DFT (r2SCAN) run on hexagonal La₂O₃ in P3̄m1, No. 164, Clᵢ defect (remark: the guest may have taken a host atom's site; this charge state isn't settled) finished: shortest Cl–La bond length, q = +2 = 2.88 Å, shortest Cl–La bond length, q = 0 = 2.90 Å